ordered ZnSn$_{0.5}$Ge$_{0.5}$N$_{2}$ (space group Pmn2$_{1}$) by r2SCAN → density 6.36 g/cm³, energy above competing phases 11 meV/atom, cohesive energy 3.86 eV/atom
Ca$_{2}$OF$_{2}$ (space group P$\bar{3}$m1) by r2SCAN → density 3.28 g/cm³, energy above competing phases 62 meV/atom, cohesive energy 5.53 eV/atom
In$_{2}$NbS$_{2}$ (space group R3m) by LDA → density 6.18 g/cm³, states at Fermi level 0.26 per eV per atom
LiBi$_{2}$Sb (space group P4/mmm) by r2SCAN+rVV10 → density 8.24 g/cm³, energy above competing phases 120 meV/atom, cohesive energy 2.51 eV/atom, states at Fermi level 0.42 per eV per atom
Ga$_{2}$Se$_{2}$S (space group Cc) by r2SCAN+rVV10 → density 4.62 g/cm³, energy above competing phases 2 meV/atom, cohesive energy 3.64 eV/atom
ordered Ba$_{0.5}$Ca$_{0.5}$ZrO$_{3}$ (space group R3) by r2SCAN → density 5.36 g/cm³, cohesive energy 6.81 eV/atom
RbSb$_{3}$Se$_{5}$ (space group Pnma) by r2SCAN+rVV10 → density 5.09 g/cm³, energy above competing phases 22 meV/atom, cohesive energy 3.03 eV/atom
RaHf$_{4}$S$_{8}$ (space group R3m) by r2SCAN → density 5.54 g/cm³, energy above competing phases -8 meV/atom, cohesive energy 5.80 eV/atom, states at Fermi level 0.34 per eV per atom
ordered LiBr$_{0.5}$Cl$_{0.5}$O$_{2}$ (space group Cm) by r2SCAN+rVV10 → density 2.59 g/cm³, energy above competing phases 239 meV/atom, cohesive energy 2.94 eV/atom
Rb$_{5}$TaCu$_{2}$P$_{4}$ (space group P2$_{1}$/c) by r2SCAN → density 3.86 g/cm³, energy above competing phases 38 meV/atom, cohesive energy 3.24 eV/atom
Zr$_{3}$Ru$_{3}$GeAs$_{2}$ (space group P$\bar{6}$2m) by r2SCAN → density 8.98 g/cm³, cohesive energy 6.01 eV/atom, states at Fermi level 0.479 per eV per atom
Cu$_{2}$SnTe$_{3}$ (space group Pm) by rev-vdW-DF2 → density 6.75 g/cm³, energy above competing phases 24 meV/atom, states at Fermi level 0.38 per eV per atom; vs expt.: Cu2SnTe3 (phase not stated): density 6.31 g/cm³ (X-ray)
cubic RbGeBr$_{3}$ (space group Pm$\bar{3}$m) by r2SCAN → density 3.97 g/cm³, energy above competing phases 31 meV/atom, cohesive energy 2.89 eV/atom
In2Sn17 (space group P1) by r2SCAN → density 5.35 g/cm³, energy above competing phases 66 meV/atom, cohesive energy 3.10 eV/atom
SrZn(CN$_{2}$)$_{2}$ (space group Cmcm) by r2SCAN → density 3.38 g/cm³, energy above competing phases -4 meV/atom, cohesive energy 5.28 eV/atom
LiNi$_{2}$Sn$_{2}$ (space group P$\bar{6}$m2) by PBEsol → density 8.01 g/cm³, states at Fermi level 0.43 per eV per atom
ordered K$_{0.5}$Li$_{1.5}$Bi (space group P6$_{3}$/mmc) by r2SCAN → density 4.81 g/cm³, energy above competing phases 77 meV/atom, cohesive energy 2.20 eV/atom, states at Fermi level 0.22 per eV per atom
Ti$_{3}$HgO (space group Pm$\bar{3}$m) by r2SCAN → density 8.17 g/cm³, states at Fermi level 0.411 per eV per atom
Cs$_{2}$PdS$_{2}$ (space group Immm) by r2SCAN+rVV10 → density 5.08 g/cm³, energy above competing phases -42 meV/atom, cohesive energy 3.52 eV/atom
YNi$_{3}$B$_{2}$ (space group P6/mmm) by r2SCAN+rVV10 → density 7.25 g/cm³, energy above competing phases 64 meV/atom, cohesive energy 5.75 eV/atom, states at Fermi level 0.61 per eV per atom
PbF$_{4}$ (space group R3m) by r2SCAN → density 6.91 g/cm³, cohesive energy 3.29 eV/atom; vs expt.: PbF4 (I4/mmm): density 6.7 g/cm³ (293 K), cohesive energy 3.02 eV per atom (heats of formation)
Na$_{4}$GeO$_{4}$ (space group I$\bar{4}$) by r2SCAN → density 2.40 g/cm³, cohesive energy 3.92 eV/atom
TbZn (space group Pm-3m) by r2SCAN → density 8.25 g/cm³, energy above competing phases -19 meV/atom, states at Fermi level 1.04 per eV per atom
Cu$_{2}$SbAsS$_{4}$ (space group P2$_{1}$/m) by r2SCAN → density 4.64 g/cm³, cohesive energy 3.38 eV/atom
AgAlCl$_{4}$ (space group I$\bar{4}$2m) by r2SCAN+rVV10 → density 3.02 g/cm³, cohesive energy 3.48 eV/atom
HfGeS (space group P4/nmm) by r2SCAN → density 9.03 g/cm³, energy above competing phases -42 meV/atom, states at Fermi level 0.11 per eV per atom; vs expt.: density 9.09 g/cm³ (tetragonal, X-ray density)
Hg$_{2}$SiSBr$_{3}$ (space group P$\bar{1}$) by r2SCAN+rVV10 → density 5.67 g/cm³, energy above competing phases 57 meV/atom, cohesive energy 2.54 eV/atom
olivine LiCoPO$_{4}$ by r2SCAN+U → density 3.77 g/cm³, energy above competing phases -5 meV/atom
MgAgGe (space group P4/nmm) by PBEsol → density 6.08 g/cm³, states at Fermi level 0.30 per eV per atom
NaTaH4 (space group R-3m) by r2SCAN → density 6.44 g/cm³, energy above competing phases 54 meV/atom, cohesive energy 3.23 eV/atom, states at Fermi level 0.18 per eV per atom
BaSbO2I (space group Cmcm) by r2SCAN+rVV10 → density 5.75 g/cm³, energy above competing phases -63 meV/atom, cohesive energy 4.54 eV/atom
Ta$_{2}$Pt$_{3}$S$_{8}$ (space group Pbam) by r2SCAN → density 7.43 g/cm³, energy above competing phases -22 meV/atom, cohesive energy 5.23 eV/atom